Calculated properties

We ran binary-encounter-Bethe (BEB) theory on Hartree-Fock orbitals with an ωB97M-V threshold on gaseous WBr5 (name: tungsten pentabromide) (remark: not checked against measurements; its ionization threshold is unsure; Hartree-Fock's electronic state may differ from DFT's) and found that its electron-impact ionization rate coefficient (Maxwellian electrons, kT = 2 eV) is 7.5e-16 m³/s, its electron-impact ionization rate coefficient (Maxwellian electrons, kT = 3 eV) is 5.9e-15 m³/s, its electron-impact ionization rate coefficient (Maxwellian electrons, kT = 5 eV) is 3.7e-14 m³/s and its electron-impact ionization rate coefficient (Maxwellian electrons, kT = 10 eV) is 1.8e-13 m³/s.
When rutile TiO2 with 2 Al for Ti and 1 O vacancy in 8 formula units (lowest arrangement found, (101) film strained 50% of the way to the lattice of IrO2, space group P1, the ideal rutile cell's axes, single domain at 0 K and fixed strain) is calculated with r²SCAN+rVV10 with PBEsol's Born charges and ε∞ (remark: this method missed its lab check; undoped rutile TiO2 comes out much too soft), the mean static permittivity is 42.6, the static permittivity normal to the film is 59.5, the static permittivity along a is 30.1, the static permittivity along b is 29.2 and the static permittivity along c is 68.4.
We ran HSE06 (relaxed in HSE06) on Cl on O's site in amorphous In-Ga-Zn oxide (In:Ga:Zn = 1:2:1) (at an O site originally bonded to Ga at 1.84 Å, Ga at 1.93 Å, In at 2.10 Å, Zn at 2.30 Å) (remark: a learned potential made the glass; not checked against measurements; one site in one model; the ion has left its site, so it's more like an interstitial near a neutral vacancy; includes a lasting rearrangement of the glass) and found that its transition level below conduction band (+1/-1) is -0.43 eV.
When V_O with NH added, near the amorphous HfO$_{2}$/amorphous In$_{2}$O$_{3}$ interface (0.0 Å from interface 1 on the amorphous HfO$_{2}$ side) is calculated with HISS (remark: one site in one model; a lower structure may be missing; the passivant doesn't stay bonded at the defect; its depth differs with its charge; not checked against measurements), the binding energy (positive if bound) relative to a free NH radical (charge +2 before and after) is 1.79 eV.
We ran harmonic transition-state theory on optB88-vdW//rev-vdW-DF2 on the (CH$_{3}$)$_{3}$CNH$_{2}$* + O* → (CH$_{3}$)$_{3}$CNH* + OH* step on the (110) surface of Mo (remark: the same calculation in rev-vdW-DF2 missed its lab check on barriers) and found that its log10 of the backward rate constant in s⁻¹ (300 °C, per site at unit coverages) is 7.9.
We ran hybrid DFT (HSE06) on a H interstitial defect (H$_\text{i}$) in ordered Hf$_{0.5}$Zr$_{0.5}$O$_{2}$ [P2$_{1}$] (alloy with an ordered atomic arrangement) (remark: this charge state isn't settled) and found that its distance from the H atom to its nearest neighbour, Zr (charge -3) is 1.93 Å.
When HF on the clean diamond(100)-(2×1) surface with symmetric dimers (adsorbed as the whole molecule, 0.99 per square nanometre) is calculated with r²SCAN+rVV10 (remark: a lower magnetic state wasn't used), the deformation energy of the surface is 0.01 eV, the deformation energy of the adsorbate is 0.01 eV, the interaction energy of the deformed adsorbate and surface is -0.24 eV, the nonlocal dispersion term of the adsorption energy is -0.08 eV, the zero-point energy change on adsorption is 0.04 eV and the highest harmonic wavenumber of the adsorbate is 3772 cm-1.
We ran PBE0-D3(BJ)//ωB97X-D3(BJ) on gaseous SnF (name: tin monofluoride) (remark: not checked against measurements) and found that its vertical ionization energy is 7.34 eV, its adiabatic ionization energy is 7.29 eV, its vertical electron affinity is 1.09 eV, its adiabatic electron affinity is 1.15 eV and its anion vertical detachment energy is 1.21 eV.
We ran PBE0-D3(BJ)//ωB97X-D3(BJ) on the gas-phase reaction Si(CH3)3(OCH3) + Si(OH)(NH2)3 → Si(CH3)3(OSi(NH2)3) + CH3OH (second reactant: a molecular model of a silanol on nitride; surface modeled: silicon nitride) (remark: not checked against measurements) and found that its activation enthalpy at 298 K (from separated reactants, singlet path) is 101.5 kJ/mol.
We ran RPBE on interstitial H at the Σ7 (321)[-111] symmetric tilt grain boundary in CsCl-type RuAl (solute concentration at the boundary of 1 atom/1.00 nm²) (remark: not checked against measurements) and found that its Rice-Wang change in the work of separation per solute atom (negative if embrittling) (solute left where the cleavage finds it) is -0.61 eV.
We ran r²SCAN+rVV10 on the reaction Si-O + H2O → Si-OH + H-O of one molecule with one Si-O bond in low-k organosilicate glass (SiCOH) with a 1:1 CH3:Si ratio (Si$_{22}$C$_{22}$O$_{33}$H$_{66}$ supercell) (at one 1.65 Å bond selected for low transition-state and product energies, attacked Si coordinated by 3 O and 1 C, leaving O by 2 Si, Si–O–Si angle 128°) (remark: the glass is a bond-switching model) and found that its zero-point correction to the energy of the molecule beside the bond before it reacts (relative to the free gas and the empty glass) is 0.09 eV, its zero-point correction to the transition-state energy (relative to the free gas and the empty glass) is 0.00 eV and its zero-point correction to the reaction energy (from the free gas and the empty glass) is 0.10 eV.
When an O atom (in C2H3O2; bonded to C; accepting an H bond from O) of reacted acetic acid (split into C2H3O2 (on Al) and H (on O)) on Al$_{2}$O$_{3}$(0001) (α phase, clean surface) (adsorbed at a surface density of 0.73 × 10¹⁴ per cm²) is calculated with r²SCAN ΔSCF on r²SCAN+rVV10 geometries (remark: not checked against measurements; other products may be lower), the core-level O 1s binding-energy shift (relative to O bonded to C in gaseous AcOH) is -1.09 eV, the initial-state part of the O 1s shift (relative to O bonded to C in gaseous AcOH) is 0.23 eV and the final-state (screening) part of the O 1s shift (relative to O bonded to C in gaseous AcOH) is -1.32 eV.
When the reaction in which OH⁻ cleaves the Zr–N bond of Zr(OH)$_{3}$-NHZr(OH)$_{3}$, a model fragment of an oxidised zirconium nitride surface, in an aqueous medium (1 M etchant, +3 explicit H2O, hydrolytic cleavage) is calculated with ωB97M-V/C-PCM//B3LYP-D4 (remark: this method missed its lab check; no saddle was found, so a constrained structure stands in for it; includes the metal's uptake of water; the metal may hold too few waters; forms with a further bridge, which can be much lower, were left out), the Gibbs energy of the transition state relative to the separated reactants (Zr-N breaks, 25 °C) is -173.7 kJ/mol.
We ran DFT (r2SCAN) on a metal with a share of the trapped electrons at an O vacancy (charge 0) in a-In–Ga–Zn–O with cation ratio In:Ga:Zn = 2:3:1 (remark: such values missed their lab check, which had only other elements; a learned potential made the glass; some sites may ionize in a larger cell) and found that its size of the quadrupole coupling C_Q of ¹¹⁵In (mean over 5 sites where that is In) is 251 MHz, its size of the quadrupole coupling C_Q of ¹¹⁵In (lowest of 5 sites where that is In) is 98 MHz, its size of the quadrupole coupling C_Q of ¹¹⁵In (highest of 5 sites where that is In) is 339 MHz and its scatter (1σ) of the size of the quadrupole coupling C_Q of ¹¹⁵In (over 5 sites where that is In) is 91 MHz.
We ran PBEsol on rescaled r²SCAN geometries on a free-standing 0.76 nm thick (10-10) film of TaN [P-6m2] (6 atomic layers, unlike faces with the top one Ta-terminated) and found that its density of states at the Fermi level is 0.323 states/(eV atom).
When a top La atom (originally bonded to 9 F) carrying 1 Cl (the surface has 1 F fewer) on LaF$_{3}$(0001) (1.33 nm² slab cell) is calculated with r²SCAN+rVV10, the Bader charge of the La atom is 2.37 e, the outward displacement of the La atom is 0.01 Å, the length of the La atom's shortest bond to the surface is 2.42 Å and the number of the La atom's remaining bonds to the surface is 8.
We ran DFT (r2SCAN) on an excess Ir atom in non-crystalline W$_{39}$Si$_{23}$N$_{38}$ (optimized from starting points in the largest free-volume pockets, avg. over sites) (remark: a learned potential made the glass) and found that its Bader charge of Ir (at rest) is -0.78 e, its Bader volume of Ir (at rest) is 20.6 Å³, its magnetic moment of Ir (at rest) is 0.0 μB and its distance from Ir to its nearest atom (at rest) is 2.08 Å.
We ran PBE0-D3(BJ) on the gas-phase reaction SnMe3(OtBu) → SnMe2(OtBu) + Me and found that its Sn-C distance to the leaving ligand in the reactant is 2.145 Å, its total Wiberg-Mayer bond order to the leaving ligand is 0.85, its relaxed force constant of the bond that breaks is 211 N/m, its Bader charge on the leaving ligand in the reactant is -0.38 e and its electronic dissociation energy to unrelaxed fragments is 325 kJ/mol.
When pyridine adsorbed on bare TiN(111), ending in Ti (coverage 1.08 per nm², intact) is calculated with rev-vdW-DF2 (remark: the same calculation in r2SCAN+rVV10 missed its lab check), the adsorption energy (negative if bound) is -4.87 eV.
When the third transition state in the aqueous cleavage of the Ge-Si bond of GeF3-SiH3 (a cluster model of SiGe) by F⁻ (3 further explicit waters, etchant at 1 mol/L, associative path; at this point: Ge-Si breaks and 2 H transfers) is calculated with B3LYP-D4/C-PCM, the Ge-Si distance (bond to the leaving group) is 3.268 Å and the magnitude of the imaginary frequency is 843 cm-1.
We ran r²SCAN-D4//ωB97X-D3(BJ) on gaseous SiMe2F (name: fluorodimethylsilicon) (remark: not checked against measurements) and found that its vertical ionization energy is 8.01 eV, its adiabatic ionization energy is 6.84 eV, its vertical electron affinity is 0.36 eV and its anion vertical detachment energy is 1.51 eV.
We ran PBEsol ΔSCF on r²SCAN+rVV10 geometries on a Cl atom (bonded to Zr, and to Si of the surface) of intact adsorbed ZrCl4 on bare Pnma-NiSi(010) (shortest cell edge along b) (adsorbed at a surface density of 0.89 × 10¹⁴ per cm²) (remark: its lab check passed, but had no case like this; the thin slab distorts; the surface is metastable, as it has a lower form; a bond of the surface opens) and found that its core-level Cl 2p3/2 binding energy (from the Fermi level, calibrated to one measured line) is 199.28 eV.
We ran ωB97M-V//ωB97X-D3(BJ) on the complex formed between WCl$_{5}$ and Si(OH)(OSiH$_{3}$)$_{3}$ in the gas phase before they react to yield W(OH)Cl$_{4}$ and SiCl(OSiH$_{3}$)$_{3}$ (doublet; second reactant: a molecular model of a lone silanol; surface modeled: silica) (remark: not checked against measurements; strong spin-orbit coupling is left out) and found that its enthalpy at 298 K relative to the separated reactants is -87.7 kJ/mol.
When a C atom (in C6H14NSi; bonded to 3 H and C; one of 4 alike) of reacted SiH3(NiPr2) (split into C6H14NSi (on O and Ru) and 3 × H (on Ru)) on Ru(0001) slab with an ordered (2×2) overlayer of O adatoms in threefold hcp positions (¼ monolayer) (adsorbed at a surface density of 0.99 × 10¹⁴ per cm²) is calculated with PBEsol ΔSCF on r²SCAN+rVV10 geometries (remark: not checked against measurements; other products may be lower; the hole is probably overscreened in this small cell), the core-level C 1s binding-energy shift (relative to C bonded to 3 H and C in gaseous SiH3(NiPr2), after adding the adsorbate-free surface's work function) is -0.47 eV.
We ran r²SCAN-D4//ωB97X-D3(BJ) on gaseous RuH2F⁺ (quintet, rearranged, cation of: fluorodihydridoruthenium) and found that its electronic energy of the triplet relative to the quintet is 0.25 eV.
When an H atom (of a hydroxyl; nearest O at 1.022 and 1.55 Å; its O has Ga at 1.87 Å (which has 4 O), In at 2.14 Å (6 O)) at interstitial H (charge +1; as a hydroxyl; nearest metals Ga at 2.3 Å, Zn at 2.5 Å, Zn at 2.7 Å, In at 2.8 Å and In at 3.5 Å) in amorphous InGaZnO4 (cooled at 270 K/ps) is calculated with LAK on r²SCAN geometries (remark: such values missed their lab check, which had only other elements; a learned potential made the glass; includes a lasting rearrangement of the glass), the quadrupole coupling C_Q of ²H is 0.145 MHz and the field-gradient asymmetry η is 0.13.
When vanadium substituting for Co in fluorite-type CoSi$_{2}$ is calculated with DFT (PBEsol) (remark: not checked against measurements), the lowest principal value of the elastic dipole (positive if it expands the crystal) is -0.7 eV, the middle principal value of the elastic dipole (positive if it expands the crystal) is 12.9 eV and the highest principal value of the elastic dipole (positive if it expands the crystal) is 12.9 eV.
When the reaction AlH(CH3)Cl* → AlHCl* + CH3* on Al/Ni-terminated NiAl(110) is calculated with rev-vdW-DF2 (remark: this method puts whole depositions too far uphill), the reaction energy (each species adsorbed separately) is 0.66 eV.
When the etch step (*O)3Hf(OH) + HF(g) → (*O)3HfF + H2O(g) (HF replacing OH; Hf in place of the reacting Si atom) on α-cristobalite SiO$_{2}$(101) surface with 4.9 single silanols/nm² (A$_{cell}$ = 1.63 nm²) is calculated with r²SCAN+rVV10 (remark: the saddle covers only a later part of the step), the zero-point correction to the activation barrier (from the start of the path) is -0.02 eV and the zero-point correction to the transition-state energy (relative to the separated reactants) is 0.13 eV.
We ran HSE06 on r²SCAN geometries on an O atom (bonded to 1 In and 2 Ga; 3.35 Å from the defect) at interstitial H (charge +1; as a hydroxyl; nearest metals Ga at 2.4 Å, In at 2.7 Å, In at 2.8 Å, Ga at 2.9 Å and Zn at 3.0 Å) in amorphous In-Ga-Zn oxide (In:Ga:Zn = 2:1:1) (remark: such values missed their lab check; a learned potential made the glass) and found that its quadrupole coupling C_Q of ¹⁷O is 6.35 MHz.
We ran RPBE on Ir on Mo's site in MoSi2 [I4/mmm] (remark: not checked against measurements) and found that its formation energy relative to that of Ir's most stable site (extreme Mo-rich limit, where a native defect costs no energy) is 1.74 eV, its formation energy relative to that of Ir's most stable site (extreme Si-rich limit, where a native defect costs no energy) is 0.00 eV and its formation energy relative to that of Ir's most stable site (chemical potentials midway between their two extremes) is 0.00 eV.
When a Rh monomer on Ir(100) is calculated with r²SCAN+rVV10 (remark: this method missed its lab check on barriers), the hopping diffusion barrier in the easiest direction is 1.060 eV and the barrier for exchange with a surface atom is 1.073 eV.